First-principles data

DFT-r2SCAN run on Mg4O16S3Te (No. 215) finished: median optical transition energy E_med = 12.72 eV
DFT-PBEsol run on BeHg3S4 (No. 215) finished: median optical transition energy E_med = 3.900 eV